crystal & symmetry & theory & remark & result \\
\hline
Ca5P8 & #12 & r2SCAN & - & 46 component of the elastic stiffness tensor in Voigt notation 11.2 GPa \\
BaLaGaS4 & P21/m & r2SCAN+rVV10 & elastically unstable & 46 component of the elastic stiffness tensor in Voigt notation -5.4 GPa \\
CaZnCoF6 & #163 & r2SCAN+U & - & 11 component of the elastic stiffness tensor in Voigt notation 135 GPa; 12 component of the elastic stiffness tensor in Voigt notation 74.5 GPa; 13 component of the elastic stiffness tensor in Voigt notation 68.0 GPa; 33 component of the elastic stiffness tensor in Voigt notation 88.9 GPa; 44 component of the elastic stiffness tensor in Voigt notation 45.3 GPa; 15 component of the elastic stiffness tensor in Voigt notation 9.7 GPa \\
MgPt6Ga8 & #148 & r2SCAN & - & 11 component of the elastic stiffness tensor in Voigt notation 209 GPa; 12 component of the elastic stiffness tensor in Voigt notation 107 GPa; 13 component of the elastic stiffness tensor in Voigt notation 116 GPa; 33 component of the elastic stiffness tensor in Voigt notation 255 GPa; 44 component of the elastic stiffness tensor in Voigt notation 48.3 GPa; 14 component of the elastic stiffness tensor in Voigt notation -0.2 GPa \\
ScRhIrAl & F-43m & r2SCAN & - & 11 component of the elastic stiffness tensor in Voigt notation 341 GPa; 12 component of the elastic stiffness tensor in Voigt notation 123 GPa; 44 component of the elastic stiffness tensor in Voigt notation 104 GPa \\
YZrIr & #62 & r2SCAN & - & 11 component of the elastic stiffness tensor in Voigt notation 158 GPa; 12 component of the elastic stiffness tensor in Voigt notation 81.2 GPa; 13 component of the elastic stiffness tensor in Voigt notation 85.7 GPa; 22 component of the elastic stiffness tensor in Voigt notation 165 GPa; 23 component of the elastic stiffness tensor in Voigt notation 93.7 GPa; 33 component of the elastic stiffness tensor in Voigt notation 144 GPa \\
CaBi2ScO6 & #146 & r2SCAN & - & 15 component of the elastic stiffness tensor in Voigt notation -0.6 GPa \\
Fe6OF11 & #38 & r2SCAN+U & - & 11 component of the elastic stiffness tensor in Voigt notation 183 GPa; 12 component of the elastic stiffness tensor in Voigt notation 98.2 GPa; 13 component of the elastic stiffness tensor in Voigt notation 96.2 GPa; 22 component of the elastic stiffness tensor in Voigt notation 197 GPa; 23 component of the elastic stiffness tensor in Voigt notation 31.8 GPa; 33 component of the elastic stiffness tensor in Voigt notation 212 GPa \\